| Crystal | Space group | Case | Functional | Volume [Å³/atom] |
|---|---|---|---|---|
| Fe2Co3Pt3 | P-4m2 | -0.8% biaxial strain in the (001) plane | AM05 | 12.4 |